Simulation summary

When an As vacancy defect paired with a N-on-As substitution (VAs–NAs) in zinc-blende GaAs (charge 0, spin 1/2, about C1 symmetry, nucleus: As with 4 Ga at 2.44 to 2.56 Å, 2.56 Å from the atom with the most spin) is calculated with DD-PBE0 on HSE06 geometries (remark: this charge is never the stable one; the sign means little, as η is near 1), the quadrupole coupling eQVzz/h of ⁷⁵As is 29.2 MHz.